tetragonal tungsten trioxide (space group P4/nmm)
functional: GW (G₀W₀@PBE)
calculated band-gap energy: 1.18 eV
experiment: WO3 (P21/c): band gap 2.7 eV (n-type)

InAuSb2 (space group P3m1)
functional: GGA-PBE
mean atomic volume: 32.8 Å3/atom